Calculated properties

Compound  Symmetry  Case  Theory  Remark  Result
diamond cubic Si  Fd-3m, no. 227  H_i-Se_Si associate, 0 charge state, C_3v configuration  PBEsol at r²SCAN's lattice  -  length of the H–Si bond at the defect center in a supercell of 64 lattice sites with single-k-point sampling 1.557 angstrom
4H-SiC  P6_3mc, no. 186  O_i-H_i associate, polytype 4H, total charge Q = -1, local symmetry Cs  PBEsol at r²SCAN's lattice  the structure may be metastable in r2SCAN  shortest H–Si bond length at the defect 1.530 angstrom; O–C bond length at the defect 1.405 angstrom
zinc-blende Si0.5Ge0.5  -  H_i, ordered alloy, q = +1, C3v  PBEsol at r²SCAN's lattice  -  length of the H–Si bond at the defect center in a supercell of 64 lattice sites with single-k-point sampling 1.576 angstrom
diamond (C)  -  H_i-Si_C associate, -1 charge state, C_3v configuration  PBEsol at r²SCAN's lattice  -  H–Si bond length at the defect 1.413 angstrom
tetragonal HfSiO4  I4_1/amd, no. 141  H_i-Si_Hf associate, defect charge -1, C1 point symmetry  HSE06 at r²SCAN's lattice  -  H–Si bond length at the defect 1.398 angstrom
h-BN  P6_3/mmc, no. 194  H_i-Si_B associate, experimental lattice constants, q = 0, C_3v point group  RPBE  -  H–Si bond length at the defect 1.447 angstrom
sinoite (Si2N2O)  -  H_i-Vac_O associate, defect charge -2, C1 point symmetry  PBEsol at r²SCAN's lattice  -  H–Si bond length at the defect 1.586 angstrom
β-Si3N4  P63/m  vacancy of N next to interstitial H, charge -2, Cs symmetry  r²SCAN  -  H–Si bond length at the defect 1.538 angstrom; total spin moment m_spin 0 μ_B
cubic GaAs  -  H_i-Si_As associate, charge state 0, approximately C_3v symmetry  r²SCAN  -  length of the H–Si bond at the defect center in a supercell of 64 lattice sites with single-k-point sampling 1.526 angstrom; total spin moment m_spin 0 μ_B
alpha-quartz SiO2  P3_221, no. 154  H_i-S_O associate, defect charge -1, C1 point symmetry  HSE06 at r²SCAN's lattice  -  H–Si bond length at the defect 1.483 angstrom
α-GaN  -  H_i-Si_Ga associate, charge state 0, Cs symmetry  HSE06 at r²SCAN's lattice  -  H–Si bond length at the defect 1.593 angstrom